Simulation summary

a-InZnO (In:Zn = 2:1), O atom (bonded to 3 In; 3.24 Å from the defect) at two interstitial H from a split H2 (charge 0; as one H on metal and a hydroxyl; the metals nearest to either H are Zn at 1.6 Å, Zn at 1.7 Å, In at 2.6 Å, Zn at 2.6 Å and In at 2.6 Å) by HSE06 on r2SCAN geometries (remark: such values missed their lab check; a learned potential made the glass) → oxygen-17 quadrupolar coupling C_Q 4.98 MHz
the reaction CH3CH2OH* → CH2CH2OH* + H* on Rh(111) precovered with 1.3 hfac per nm², 1.57 nm² cell, hfac: hexafluoroacetylacetonate by harmonic transition-state theory on rev-vdW-DF2 (remark: this method missed its lab check on clean surfaces' barriers; any barrier to entering the layer is left out) → log10(s_r) at 300 °C, with s_r the reactive sticking coefficient without blocking by the layer -0.1
rock salt AlN with Hf on 2.08% of the cation sites and C on 2.08% of the anion sites, stress-free, one quasi-random Al47HfCN47 cell by HSE06 on r2SCAN+rVV10 geometries (remark: this method missed its lab check) → theoretical bandgap energy (counting any defect levels) 4.80 eV
wurtzite aluminum nitride, (H_i–Zr_Al) defect complex, charge +1, spin 1/2, about Cs symmetry, nucleus: H with 2 Al at 2.01 Å, 4 N at 2.04 to 2.29 Å and 1 Zr at 2.09 Å, part of the defect and with the most spin by DD-PBE0 on HSE06 geometries (remark: this charge is never the stable one) → isotropic hyperfine constant a of the ¹H nucleus 1027 MHz, ¹H anisotropic hyperfine constant b (A∥ = a + 2b) 3.87 MHz, spin-up minus spin-down electron count in the atom's Voronoi cell 0.501 electrons
a-GaZnO (Ga:Zn = 1:5), Zn atom (bonded to 4 O at 1.90 to 2.02 Å), melt-quench model no. 6, without defects by HSE06 on r2SCAN geometries (remark: such values missed their lab check; a learned potential made the glass) → ⁶⁷Zn quadrupolar coupling constant C_Q 18.2 MHz
the reaction WO2Cl2(g) + 1/2 CH3CH2OH(g) → W(s) + CO2(g) + 2 HCl(g) + 1/2 H2O(g) by rev-vdW-DF2 (remark: this method missed its lab check, putting depositions too far uphill) → ΔE_rxn (electronic) 1.93 eV, Gibbs reaction energy at 200 °C, all gases at 1 bar each 0.58 eV, Gibbs reaction energy at 300 °C, all gases at 1 bar each 0.33 eV, Gibbs reaction energy at 400 °C, all gases at 1 bar each 0.09 eV
near-interface V_O for SiO2 on polar 4H-SiC faces, model 3, 3.8 Å into the amorphous SiO2 from interface 1, the Si face, (0001), of 4H-SiC against SiO2, at a site bonded to 2 Si, Fermi level at the VBM of 4H-SiC, against O2 molecules by r2SCAN (remark: one site in one model; includes a wider rearrangement of the stack; the carrier is trapped on other atoms nearby; its rebonding leaves an atom further out short of a bond; not checked against measurements) → E_form(q = +1) 5.50 eV
BF3 adsorbed on bare GaAs(110), coverage 0.74 per nm², intact by r2SCAN+rVV10 → length of the shortest adsorbate-to-surface B-As bond 2.32 Å, largest B-F bond length change upon adsorption 0.071 Å
InP (indium phosphide) (F-43m, no. 216), In vacancy at the In-type core of a perfect 60-degree dislocation, Burgers vector 1/2⟨110⟩, line along ⟨110⟩, glide plane (111), core structure: glide set, with a 5/7 ring and a single period, one defect per 16.7 Å of line by HSE06 on r2SCAN geometries (remark: the same calculation in r2SCAN missed its lab check in Si; includes the potential of a charged line, which depends on the cell; a neighbour fills the vacancy at the core or in the bulk) → segregation energy from the bulk (charge state +1) to the dislocation core (charge state -1), Fermi level at mid-gap, sign chosen so that positive means attraction 1.99 eV, defect–dislocation binding energy for q = +1, positive for attraction 1.87 eV
gas-phase dissociative ionization e⁻ + CoF(iPr-amd) → Co(iPr-amd)⁺ + F + 2 e⁻, iPr-amd: N,N'-diisopropylacetamidinato by r2SCAN-D4//ωB97X-D3(BJ) (remark: not checked against measurements) → thermochemical threshold E_th(0 K) 11.39 eV
bare Mo(110) slab, C atom (bonded to H, 2 C and Ru, and to Mo of the surface) of intact adsorbed RuCp2, adsorbate coverage of 0.89 per nm² by r2SCAN ΔSCF on r2SCAN+rVV10 geometries (remark: not checked against measurements; partly dissociated, with a bond stretched by over 18%) → C 1s core-level shift relative to C bonded to H, 2 C and Ru in gas-phase RuCp2 (adsorbate-free surface's work function added) -1.10 eV, initial-state part of the C 1s shift (relative to C bonded to H, 2 C and Ru in gaseous RuCp2, after adding the adsorbate-free surface's work function) 1.51 eV, final-state (screening) part of the C 1s shift (relative to C bonded to H, 2 C and Ru in gaseous RuCp2, after adding the adsorbate-free surface's work function) -2.61 eV
BAs (F-43m) with Si on 6.25% of the B sites (2.3×10²¹ cm⁻³), periodic array of neutral dopants, at the undoped r2SCAN lattice, no spin-orbit coupling by r2SCAN (remark: not checked against measurements) → E_F − E_C (rigid-band approximation, undoped host at the same electron concentration) 0.440 eV, density of states at the Fermi energy for a rigid-band model of the pristine host with equal electron density 9.4e+21 per eV per cm³
wurtzite GaN co-doped with Li (2.08% of cation sites) and Ti (4.17% of cation sites), zero stress, one Ga45Ti2LiN48 SQS supercell, coherent switching path through the planar layered-hexagonal structure by r2SCAN+rVV10 → V_TS per cation 22.18 Å³, c/a ratio at the transition state 1.415, theoretical bandgap energy (at the transition state) 1.94 eV
the reaction SiH3CH3* → CH3* + SiH3* on Ni/Si-terminated NiSi(111) precovered with 1.9 dmap per nm², 1.54 nm² cell, dmap: 1-dimethylamino-2-propoxide by rev-vdW-DF2 (remark: this method missed its lab check on clean surfaces' barriers; an adsorbed state may be short-lived; the layer has a lower arrangement that the search missed; a lower path, on which other bonds change too, may exist) → E_TS − E_IS, with the adsorbed reactant as initial state 1.76 eV
Cu (copper) (Fm-3m, no. 225), periodically ordered alloy containing 1 Sc_Cu per 16 Cu lattice sites, charge-neutral Cu15Sc supercell (Im-3m) under uniaxial tensile stress along [110] by r2SCAN → true tensile stress at 1% strain 1.21 GPa, true tensile stress at 2.5% strain 2.60 GPa, true tensile stress at 3.8% strain 3.37 GPa, true tensile stress at 4.4% strain 3.65 GPa, true tensile stress at 5% strain 3.88 GPa, true tensile stress at 6.2% strain 4.01 GPa
F on O's site in amorphous In-Ga-Zn oxide (In:Ga:Zn = 1:3:6), at an O site originally bonded to Zn at 1.92 Å, Zn at 1.97 Å, Ga at 2.03 Å, In at 2.23 Å, Fermi level at the conduction band minimum, against ½F2 and ½O2 by HISS (remark: a learned potential made the glass; not checked against measurements; one site in one model; a lower form of another sort isn't counted) → E_form, charge state +1 -0.15 eV
alpha-quartz silica, (Mg_Si–Ga_Si) defect complex, charge 0, spin 1/2, about C1 symmetry, nucleus: O with 1 O at 1.33 Å and 1 Si at 1.72 Å, 1.33 Å from the atom with the most spin by r2SCAN on HSE06 geometries (remark: in a test radical the isotropic part was over 25% off the all-electron value) → ¹⁷O Fermi contact term -44.5 MHz, anisotropic ¹⁷O hyperfine coupling constant b (A∥ = a + 2b) -59.7 MHz
oxidative attack of HO2⁻ on the Si–Si bond of the SiH(SiH3)2–SiH3 cluster model of Si in water, 1 explicit waters beyond the reactants, c(etchant) = 1 mol/L, multistep oxidation by LC-ωPBE-D3(BJ)/SMD//B3LYP-D4 (remark: this method missed its lab check; with so few waters the separated reactants lie too high, so the etchant seems too reactive) → ΔG(separated reactants → reactant complex) at 25 °C 35.5 kJ/mol, Gibbs free energy of the intermediate (bond intact) relative to the separated reactants at 25 °C 14.8 kJ/mol, Gibbs energy at 25 °C of the 2nd TS (forming bond Si–O, breaking bonds Si–Si and O–O) minus that of the separated reactants 52.2 kJ/mol, relative Gibbs energy of the post-reaction complex (25 °C, separated reactants as zero) -475.0 kJ/mol
adsorbate-free Al(100), one impact of a neutral 25 eV Ar atom, normally incident, aimed 1.06 Å from one top-layer Al atom and 1.96 Å from another, substrate temperature 0 K, depths relative to the highest substrate atom, negative above it by r2SCAN molecular dynamics (remark: one trajectory, not a mean) → projectile kinetic energy E_k at time 36 fs 7.31 eV, projectile kinetic energy E_k at time 49.9 fs 3.07 eV, projectile kinetic energy E_k at time 131.7 fs 0.32 eV, projectile kinetic energy E_k at time 201.9 fs 1.10 eV, projectile kinetic energy E_k at time 229.1 fs 1.27 eV, projectile kinetic energy E_k at time 283.7 fs 1.37 eV
Si on Hf's site near the interface of monoclinic HfO2(001) on amorphous SiO2, 5.8 Å into the monoclinic HfO2 layer from interface 1, 7-fold coordinated by O by HISS (remark: one site in one model; the same calculation in HSE06 missed its lab check) → trap level E_t(0/-1) above E_V of monoclinic HfO2 5.58 eV, trap level E_t(-1/-2) above E_V of monoclinic HfO2 5.79 eV
monoclinic zirconium dioxide, (La_Zr–Cl_O) defect complex, ground-state structure at each charge state q by HSE06 (remark: the supercell may bias an open shell's anisotropy; unreliable, as a carrier is only weakly bound; not checked against measurements) → hydrostatic strain-induced shift in formation energy for charge state q = -1 at ΔV/V = -1.5%, with E_F at the valence band maximum 330 meV, hydrostatic strain-induced shift in formation energy for charge state q = -1 at ΔV/V = +1.5%, with E_F at the valence band maximum -354 meV, formation energy at -2% (001) biaxial strain relative to the unstrained crystal, charge state -1, Fermi level at the valence band maximum 1092 meV, formation energy at +2% (001) biaxial strain relative to the unstrained crystal, charge state -1, Fermi level at the valence band maximum -943 meV, formation energy relative to the unstrained crystal at -1% strain under [100] uniaxial stress, charge -1, Fermi energy at the valence band edge 110 meV, formation energy relative to the unstrained crystal at +1% strain under [100] uniaxial stress, charge -1, Fermi energy at the valence band edge -123 meV
a-InZnO (In:Zn = 5:1), In atom (bonded to 5 O at 2.07 to 2.28 Å) (the lower in coupling of 2 such), melt-quench model no. 6, without defects by HSE06 on r2SCAN geometries (remark: such values missed their lab check, which had only other elements; a learned potential made the glass) → ¹¹⁵In quadrupolar coupling constant C_Q -244 MHz
hexagonal lanthana (P-3m1, no. 164), point defect Fe_La, spin state with total moment 4 μB for defect charge -1 and 3 μB for defect charge -2 by HSE06 (remark: it has rearranged away from the named sites; the carrier changes its orbital on the way; a real capture probably passes through an excited state; one vibration describes it poorly; the host also self-traps holes; from an extrapolated curve; such barriers missed their lab check, and real ones can be far lower) → activation barrier for capture of a hole at charge -2, Marcus model 1.23 eV
a-InGaZnO4 (cooling rate 3 K/ps), O atom (neighbours Ga at 1.85 Å (which has 5 O), Zn at 1.92 Å (4 O), In at 2.22 Å (6 O)), defect-free quenched configuration #5, spectral broadening 1 eV, measured ZnO peak used as the energy calibration standard by LAK with a full core hole on r2SCAN geometries (remark: such values missed their lab check; a learned potential made the glass) → O K-edge XANES onset energy at σ = 0.25 Mb 531.96 eV, centroid energy of the O K-edge absorption spectrum between 528 and 548 eV 538.27 eV, E_peak (O K-edge XAS, peak 1 of 3) 534.1 eV, O K-edge absorption peak energy (2nd of 3 peaks) 536.6 eV, O K-edge absorption peak energy (3rd of 3 peaks) 544.5 eV